Simulation summary

With transition-state theory with Eckart tunneling on PBE0-D3(BJ)//ωB97X-D3(BJ), we obtain for the gas-phase insertion pathway from Sn(CH$_3$)$_4$ + SiHCl to Sn(SiHClCH$_3$)(CH$_3$)$_3$ (remark: the same calculation in ωB97M-V missed its lab check on rates; may be far slower at low pressure) a log₁₀ of the second-order rate constant (cm³ molecule⁻¹ s⁻¹) in the infinite-pressure limit at 100 °C of -14.4, a log₁₀ of the second-order rate constant (cm³ molecule⁻¹ s⁻¹) in the infinite-pressure limit at 200 °C of -14.4, a log₁₀ of the second-order rate constant (cm³ molecule⁻¹ s⁻¹) in the infinite-pressure limit at 300 °C of -14.3 and a log₁₀ of the second-order rate constant (cm³ molecule⁻¹ s⁻¹) in the infinite-pressure limit at 400 °C of -14.2.
With r2SCAN+rVV10 on r2SCAN geometries, we obtain for brittle cleavage along a (10-10) sheet of S solutes occupying N lattice sites in TaN [P-6m2] (WC-type, 1/4 S per primitive surface cell (2.95 per nm²), neutral, cleavage plane between layers spaced 1.70 Å, one side N-terminated, the other Ta-terminated) (remark: not checked against measurements; r2SCAN probably overstates the clean faces' magnetism) a change in the work of rigid separation from the pure host value, per sulfur atom of -2.81 eV, a peak cohesive stress in unrelaxed cleavage, approximated by the stress at r2SCAN's peak-stress opening of 59.6 GPa and an estimated change in peak cohesive stress (σ$_{max}$ − σ$_{max}$,pure)/σ$_{max}$,pure at the r2SCAN peak-traction opening of -8.3 %.
Calculations on the OH⁻-mediated scission of the Si-O bond in Si(OH)$_3$-OH, in water (explicit solvation by 2 further H2O, 1 mol dm⁻³ etchant, by an associative mechanism) with PBE0-D3(BJ)/SMD//B3LYP-D4 (remark: this method missed its lab check; the change with temperature is unreliable) yield a log10 of the pseudo-first-order Eyring rate constant per bond in s⁻¹ at 80 °C and 1 mol/L etchant of 5.2.
Calculations on V on Si's site in TiSi2 [Fddd] (rich limits set by the pure elements or spontaneous vacancies, ignoring other compounds) with r2SCAN (remark: not checked against measurements) yield a V impurity formation energy in the Ti-rich limit, referenced to bulk V of 0.37 eV and a V impurity formation energy in the Si-rich limit, referenced to bulk V of 1.16 eV.
With r2SCAN+rVV10, we obtain for an adsorbed iron cluster of 4 atoms on the clean W-terminated WC(0001) surface (lowest-energy flat-lying configuration) a r$_{min}$(Fe-Fe) within the cluster of 2.64 Å, a minimum distance to surface W atoms of 2.46 Å, a total Bader charge of the cluster of -0.30 e, a Σm_Hirshfeld over the cluster atoms (spin only) of 11.9 μB and an adhesion energy from a single-point free-cluster reference at the supported geometry (positive if bound) of 12.64 eV.
With HISS, we obtain for C on O's site with added H near the interface of amorphous SiO2 on amorphous InGaZnO4 (2.2 Å into the amorphous InGaZnO4 from interface 2) (remark: one site in one model; one charge is only metastable; the passivant doesn't stay bonded at the defect; includes a wider rearrangement of the stack; an unsure charge correction; the same calculation in HSE06 missed its lab check) a (+5/+4) charge transition level above the a-InGaZnO$_4$ VBM of 4.94 eV.
Calculations on the gas-phase abstraction Si(CH3)3(N(CH3)2) + CF3 → Si(CH2)(CH3)2(N(CH3)2) + CHF3 with transition-state theory with Eckart tunneling on ωB97M-V//ωB97X-D3(BJ) yield a log₁₀ of the second-order rate constant (cm³ molecule⁻¹ s⁻¹) in the infinite-pressure limit at 100 °C of -17.8, a log₁₀ of the second-order rate constant (cm³ molecule⁻¹ s⁻¹) in the infinite-pressure limit at 200 °C of -17.2, a log₁₀ of the second-order rate constant (cm³ molecule⁻¹ s⁻¹) in the infinite-pressure limit at 300 °C of -16.7 and a log₁₀ of the second-order rate constant (cm³ molecule⁻¹ s⁻¹) in the infinite-pressure limit at 400 °C of -16.4.
With PBEsol ΔSCF on r2SCAN+rVV10 geometries, we obtain for a C atom (in a molecule with no bond to the surface; bonded to 3 H and C; one of 2 alike) of intact adsorbed SiH3(NEt2) on (101)-oriented α-cristobalite SiO$_2$ with a single-silanol surface concentration of 4.9 × 10¹⁴ cm⁻² (adsorption density 0.61 nm⁻²) (remark: not checked against measurements) a core-level C 1s binding-energy shift (relative to C bonded to 3 H and C in gaseous SiH3(NEt2)) of -0.15 eV.
With HISS + transition-state theory with a kT/h prefactor, we obtain for V_O near the a-HfO$_2$/a-Al$_2$O$_3$ interface (0.1 Å into the amorphous Al2O3 from interface 1, total charge 0, reaction: the O vacancy + H2 → 2 H on its cations) (remark: one path at one site in one model; the vacancy has moved by the start; more than one step, with one saddle converged; a lower spin state wasn't relaxed; not checked against measurements) a base-10 logarithm of the zero-point-corrected forward rate in s⁻¹ at 125 °C of -0.5 and a base-10 logarithm of the zero-point-corrected forward rate in s⁻¹ at 400 °C of 5.2.
Calculations on the reaction MgCl2* + THF(g) → MgCl2(THF)* at a top Mg atom (originally bonded to 5 O) on bare MgO(100) (1.41 nm² cell) with RPBE//r2SCAN+rVV10 (remark: not checked against measurements; a state may be metastable) yield a ΔE of ligand uptake of -0.08 eV.
Calculations on a cluster of 4 Al atoms on the bare TaC(100) surface (minimum-energy configuration found, non-reacted with the surface) with PBEsol (remark: the same calculation in r2SCAN+rVV10 missed its lab check) yield an E$_b$/n relative to isolated adatoms (positive = attractive) of 0.35 eV, an energy required to detach a single atom from the cluster onto the bare surface as an isolated adatom of 0.56 eV, an excess energy per atom relative to the bulk metal of 0.08 eV, an E$_b$ = (E$_{slab}$ + n E$_{atom}$ − E$_{cluster}$/slab)/n of 3.73 eV and a dissociation energy into adsorbed 2-atom and 2-atom clusters of 0.33 eV.
With PBEsol on HSE06 geometries, we obtain for Sn substituting for Hf adjacent to a native O interstitial in baddeleyite-type HfO$_2$ (charge -1, spin 1/2, about C1 symmetry, nucleus: Hf with 8 O at 2.05 to 2.33 Å, 2.18 Å from the atom with the most spin) (remark: this charge is never the stable one) a Voronoi spin population of the atom of -0.009 electrons.
Calculations on the decomposition of surface-bound SiH$_3$Cl to surface-bound SiH$_2$Cl and H on Si-terminated PtSi(011) (b < a < c) bearing an Cl precoverage of 6.3 per nm² (simulation cell of 1.58 nm² in the surface plane) with harmonic transition-state theory on RPBE//rev-vdW-DF2 (remark: the surface itself rearranges) yield a 300 °C reverse rate constant per site at unit coverages, log10(k/s⁻¹) of 5.8.
With ωB97M-V/SMD//B3LYP-D4, we obtain for the process HF + Si(OH)$_3$(OSc(OH)$_2$(H$_2$O)) → Si(OH)$_4$ + ScF(OH)$_2$(H$_2$O) in the aqueous phase (non-ionized species at 1 mol·L⁻¹ in pure water, solvent not modeled explicitly) (remark: checked against only a few measurements; the continuum hydrates HF too weakly) a free energy of reaction ΔG$_r$ (T = 25 °C) of -47.8 kJ/mol and a reaction energy (electronic, no ZPE or thermal corrections) of -34.9 kJ/mol.
Calculations on Pb on Zr's site in HfZrO4 [P21] (an ordered alloy) with HSE06 (remark: this charge state isn't settled) yield a distance between Pb and its nearest neighbor O in the +2 charge state of 2.06 Å, a Pb off-site displacement, q = +2 of 0.14 Å, a distance between Pb and its nearest neighbor O in the 0 charge state of 2.08 Å, a Pb off-site displacement, q = 0 of 0.05 Å, a distance between Pb and its nearest neighbor O in the -2 charge state of 2.25 Å and a Pb off-site displacement, q = -2 of 0.12 Å.
Calculations on one H2O molecule in amorphous La$_2$Hf$_2$O$_7$ network with r2SCAN on r2SCAN+rVV10 geometries (remark: not checked against measurements; a learned potential made the glass; for the intact gas, which may also react with the glass; in some cells a lower site may be missing, or the energy may include a settling of the glass) yield a binding energy at the deepest site in the host (free gas as zero, negative if bound, median across 2 cells) of -0.51 eV.